Q: What does DFT-r2SCAN give for IrGa2BiO8 (Cmmm, no. 65)?
A: The Néel transition temperature is 47 K, the T_MFA is 80 K, the asymptotic Curie temperature is -122 K, the magnon band width is 28 meV and the maximum spin-wave velocity is 13 km/s.